Task: estimate the DFT (r2SCAN) result for Y2Co3Zn14 (R-3m).
Answer: theoretical density 7.47 g/cm3, energy relative to the most stable decomposition products 14 meV/atom, cohesive energy Ec 2.51 eV per atom and DOS(EF) 0.42 per eV per atom

Task: estimate the hybrid DFT (HSE06) result for LiSrP (#194).
Answer: E_form -1.09 eV per atom